Computed values

At the r²SCAN+rVV10 level, the (11-20) surface of IrB (space group P-6m2) shows a surface energy σ of 2.72 J m⁻². At the r2SCAN level, the (102) surface of ZrVP (space group Pnma) shows a surface energy σ of 2.37 J m⁻².